{"formula": "C at the Σ9 (221)[1-10] symmetric tilt boundary in face-centred cubic Cu", "case": "interstitial, 2.61 solute atoms per nm²", "xc": "DFT (r2SCAN)", "minimum C-Cu distance [Å]": 2.00, "QTAIM (Bader) atomic charge of the C solute [e]": -1.01, "increase in normal expansion over the pure, solute-free grain boundary [Å]": 0.10}